r²SCAN+rVV10 gives a surface O atom (bonded to Si, and to Al of the adsorbate; 0.4 Å below the adsorbate-free surface's top heavy atom) beside the adsorbed product of the step O-AlEt2* → O-AlHEt* + CH2=CH2 (earlier: AlEt3 monomer binds at O-H and loses Et as C2H6) on α-cristobalite SiO2(101) with 4.9 single silanols per nm² (coverage 0.61 per nm²) (remark: the product may have lower forms) a bond length d(O-Si) of 1.59 angstrom and an O(surface)-Al(adsorbate) bond distance of 1.74 angstrom.